Compound & Case & Functional & Remark & E_B(Zr 3d5/2) (adsorbate-free surface E_vac = 0, calibrated to one experimental line) [eV] \\
\hline
hydroxylated monoclinic ZrO2(-111), with 4.5 bridging OH per nm² & surface Zr atom (bonded to 6 O, and to O of the adsorbate; 1.5 Å below the adsorbate-free surface's top heavy atom) beside the adsorbed product of the step O-Zr(NEtMe)3* + H2O → O-Zr(NEtMe)2(OH)* + HNEtMe (earlier: Zr(NEtMe)4 binds at O-H and loses NEtMe as HNEtMe), coverage 0.75 per nm² & HSE06 ΔSCF on r²SCAN+rVV10 geometries & its lab check passed, but had no case like this; its calibration, in a metal, may not carry over; the product may have lower forms; less sure for a transition metal in a compound & 186.14 \\